amorphous SiO2 with 4.1 OH per nm², reaction O-[C4H12NSi]* + HfCpCl3 → O-Hf(C5H5)Cl2* + [C4H12NSi]Cl (HfCpCl3 = trichloro(cyclopentadienyl)hafnium) at a full inhibitor layer of bis(dimethylamino)dimethylsilane (bound by SiMe2(NMe2)2 + H* → SiC4H12N* + C2H7N; 2.1 per nm²), 1.45 nm² cell, gas at 10 Pa / transition-state theory on rev-vdW-DF2//r2SCAN+rVV10 (remark: not checked against measurements; one patch of a glass that a learned potential made; the slab has a lower form; with estimated vibrations) / lg(k/s⁻¹) for the reaction starting from the adsorbed state, 250 °C -11.8
amorphous Si3N4 with 4.3 NH2 and 4.3 NH per nm², reaction [C4H10N]H* + Hf(NMe2)4 → [C4H10N]Hf(NMe2)3* + HNMe2 (Hf(NMe2)4 = tetrakis(dimethylamido)hafnium) at a full inhibitor layer of butylamine (bound by BuNH2 → C4H11N*; 1.7 per nm²), 1.16 nm² cell, gas at 10 Pa / transition-state theory on optB88-vdW//r2SCAN+rVV10 (remark: not checked against measurements; an unconfirmed saddle; its edge-sharing tetrahedra may be unusually reactive; one patch of a glass that a learned potential made; other bonds change too; the slab has a lower form; with estimated vibrations) / lg(k/s⁻¹) for the reaction starting from the adsorbed state, 250 °C 5.2